Simulation summary

With optB88-vdW//rev-vdW-DF2, we obtain for splitting of BHOH* into co-products BH* and OH* on the (111) face of molybdenum (remark: the same calculation in rev-vdW-DF2 missed its lab check) a forward barrier Ea,fwd, referenced to the adsorbed reactant of 0.48 eV.

Calculations on the surface reaction Hacac(ads) → acac(ads) + H(ads) on Ru(10-11) (Hacac: acetylacetone (enol), acac: acetylacetonate) with r2SCAN+rVV10//rev-vdW-DF2 (remark: the same calculation in rev-vdW-DF2 missed its lab check) yield a forward barrier Ea,fwd, referenced to the adsorbed reactant of 0.57 eV and a transition-state energy relative to the gas-phase reactant of -1.96 eV.